cubic Ni3Al (trinickel aluminide) in Pm-3m, V_Al–Br complex by PBEsol on rescaled r2SCAN geometries (remark: not checked against measurements; run without spin, though r2SCAN would give the crystal moments; the small cell strains the interstitial, raising its energy) -> log₁₀(N_vac/N_host) for a trapped Br fraction of 0.5 at T = 100 °C -73.5, log₁₀(N_vac/N_host) for a trapped Br fraction of 0.5 at T = 400 °C -41.3, log₁₀(N_vac/N_host) for a trapped Br fraction of 0.5 at T = 800 °C -26.4